Formula & Symmetry & Case & Functional & Result \\
\hline
Ir$_5$Si & Cmmm & - & r²SCAN & electronic DOS in a window of about ±0.2 eV centered on the Fermi energy 0.780 states/eV per atom; G$_H$ 144.4 GPa; Hill Young's modulus E$_H$ 380.0 GPa; polycrystalline Poisson's ratio ν (Hill average) 0.316; v$_L$ (polycrystal) 5.214 km/s; transverse elastic wave velocity in the polycrystal 2.707 km/s \\
BaCo$_2$Ge$_2$ & I4/mmm & - & PBEsol & electronic DOS in a window of about ±0.2 eV centered on the Fermi energy 0.394 states/eV per atom \\
FeMn$_5$ & P-62m & - & LDA & electronic DOS in a window of about ±0.2 eV centered on the Fermi energy 1.238 states/eV per atom \\
AlN$_3$PSb$_3$ & P3m1 & keeping the In$_3$AlN$_3$P lattice & MN15-L & electronic DOS in a window of about ±0.2 eV centered on the Fermi energy 0.343 states/eV per atom \\
Br$_2$CaSr & R-3m & - & r2SCAN-L & electronic DOS in a window of about ±0.2 eV centered on the Fermi energy 0.593 states/eV per atom; ⟨v$_F$⟩ 3.040 10⁵ m/s \\
VCu3 & Pm-3m & - & MS1 & electronic DOS in a window of about ±0.2 eV centered on the Fermi energy 0.639 states/eV per atom; ⟨v$_F$⟩ 3.479 10⁵ m/s; spin polarisation of the electronic states near the Fermi level 10.56 %; maximum spin magnetic moment on a single atom 2.308 Bohr magnetons \\
Au3In & P63/mmc & - & PBEsol & electronic DOS in a window of about ±0.2 eV centered on the Fermi energy 0.331 states/eV per atom \\
GeTi$_2$ & P4/nmm & - & r²SCAN & electronic DOS in a window of about ±0.2 eV centered on the Fermi energy 0.846 states/eV per atom; orientationally averaged unscreened plasma frequency 3.757 eV; ħω_p,ab 4.324 eV; ω$_p$ ∥ c 2.228 eV; direction-averaged resistivity scaling figure of merit (ρ$_{0λ}$) 11.89 10⁻¹⁶ Ω m²; basal-plane ρλ 9.000 10⁻¹⁶ Ω m² \\